Computed values

crystal, symmetry, case, theory, remark, result
Cd2BiSbAs2O10, P1, -, vdW-DF, doubtful: it includes the strain energy of another functional's geometry, energy of mixing from CdBiAsO5 and CdSbAsO5 in the P-1 structure -1.928 meV/atom
AlTi2, P63/mmc, "neutral titanium on the aluminum site (Ti_Al), supercell of 36 atoms, under aluminum-rich conditions", hybrid DFT (HSE06), doubtful: it includes the strain energy of another functional's geometry, formation energy 1.98 eV
Ti3VN4, Cmmm, "neutral V-on-Ti antisite (site 1 of 2), 32-atom cell, from the pure elements", hybrid DFT (HSE06), doubtful: it includes the strain energy of another functional's geometry, formation energy 1.64 eV
CoZr3Ge2, Pnma, -, HSE12, -, density of states within about 0.4 eV of the Fermi level 0.390 states/eV per atom
AuNb2Ti5, I4/mmm, "substitutional zirconium on the titanium site (Zr_Ti) (next to 8 Ti), sublattice concentration 1/20", DFT-PBEsol, -, density of states within about 0.4 eV of the Fermi level 1.472 states/eV per atom
Sn2Rh, -, "(101)-cut slab, slab thickness of about 11 Å", DFT (r2SCAN), -, work function 4.45 eV
InCuBa3, C2/m, -, r2SCAN+D3(BJ)-ATM, -, density of states within about 0.4 eV of the Fermi level 0.990 states/eV per atom
CaSeO4, Cmce, "V substituting for Se, 1 in 4", SOGGA, -, calculated widest gap near the Fermi level 3.452 eV; calculated gap between filled and empty levels 0.000 eV
NbTi7N8, R-3m, "substitutional bismuth on the titanium site (Bi_Ti) (site 1 of 4), 14.3% Bi doping", LAK, -, density of states within about 0.4 eV of the Fermi level 0.355 states/eV per atom
Pt3RhCa2Si4, P-4m2, "neutral vacancy on the silicon sublattice (V_Si) (site 1 of 3), 40-atom cell, chemical potentials of the pure elements", DFT (r2SCAN), -, formation energy 1.16 eV
ZnAg2Sr, R3m, "neutral vacancy on the zinc sublattice (V_Zn), supercell of 32 atoms", DFT (r2SCAN), -, mean outward shift of the defect site's first shell of neighbours -0.007 Å; largest shift of a host atom 0.262 Å
Zn2RhY3, P4/mmm, "substitutional platinum on the rhodium site (Pt_Rh), sublattice concentration 1/4", optB88-vdW, -, density of states within about 0.4 eV of the Fermi level 0.710 states/eV per atom
Cu3Pd3Pt, R-3, "neutral vacancy on the palladium sublattice (V_Pd), supercell of 28 atoms", DFT-PBEsol, -, density of states within about 0.4 eV of the Fermi level 0.925 states/eV per atom
GeSi5, P2/c, "(010) face, 10.9 Å slab, dangling bonds saturated with H", r2SCAN+rVV10, doubtful: the cell's symmetry or starting geometry may have kept it from a lower structure, electron affinity 3.71 eV
V2TiHf2S10, P-3m1, "substitutional iron on the vanadium site (Fe_V), sublattice concentration 1/6", rVV10, -, substitution energy 1.83 eV
CsBr2, I4/mmm, "(110) face, 13.8 Å thick", DFT (r2SCAN), -, ionization potential 5.84 eV
ordered In0.5Ga0.5P0.875As0.125, Cm, "substitutional lead on the indium site (Pb_In) (site 1 of 4), sublattice concentration 1/12", hybrid DFT (HSE06), -, calculated widest gap near the Fermi level 1.160 eV; calculated gap between filled and empty levels 0.000 eV
Ba2AgZn7, P-4m2, "Cd substituting for Zn (site 3 of 5), 1 in 28", vdW-DF2, doubtful: it includes the strain energy of another functional's geometry, substitution energy 0.07 eV
MoW4Ta3, R3, "neutral vacancy on the molybdenum sublattice (V_Mo), 32-atom cell, chemical potentials of the pure elements", DFT-PBEsol, -, formation energy 3.70 eV
ordered BaS0.8Te0.2, I4/m, -, PET-OMAD-S (machine-learned potential), -, shear modulus (Hill average) 22.66 GPa; Young's modulus (Hill average) 57.35 GPa; elastic constant C11 86.10 GPa; elastic constant C12 23.62 GPa; elastic constant C13 13.72 GPa; elastic constant C33 92.31 GPa
Mo2V3ZrGe4, Amm2, -, LAK, -, density of states within about 0.4 eV of the Fermi level 0.704 states/eV per atom
AlCu3, Pm-3n, -, OFR2, -, density of states within about 0.4 eV of the Fermi level 0.278 states/eV per atom
VRb2F2Br4, I4/mmm, "(100) face, 11.2 Å thick", DFT-PBEsol, -, ionization potential 5.64 eV
NbSiSb, P4/nmm, "(100) surface, 5.4 Å film", TASK, -, work function 4.07 eV
L12 SnNi3, -, -, DFT (r2SCAN), -, density of states within about 0.2 eV of the Fermi level 0.677 states/eV per atom; mean Fermi velocity 1.520 10⁵ m/s
ordered TiW0.5Mo0.5C2, R3m, "(11-20) face, 7.6 Å thick", HSEsol, -, density of states within about 0.2 eV of the Fermi level 0.277 states/eV per atom
RhAg8, I4/mmm, "(001) surface, 6.1 Å film", vdW-DF-C09, doubtful: it includes the strain energy of another functional's geometry, surface energy 1.57 J/m²
InTeS2, R-3m, "(11-20) face, 5.7 Å thick", DFT-PBEsol, -, surface energy 0.37 J/m²
PdSe2O5, C2/c, "substitutional antimony on the selenium site (Sb_Se), sublattice concentration 1/8", r2SCAN+rVV10, -, net spin moment of the cell 1 μB; largest spin moment on one atom 0.265 μB
InLiCa10, P-1, -, HISS, -, energy of mixing from Ca5In and Ca5Li in the C2/m structure -2.268 meV/atom
ordered Sc2Ga0.5Al0.5N, P-6m2, "(11-20) face, 4.8 Å thick", DFT-PBEsol, -, density of states within about 0.2 eV of the Fermi level 0.861 states/eV per atom
Pt4Ni4Fe, I4/mmm, -, DFT (r2SCAN), -, net magnetic moment 0.88 μB per atom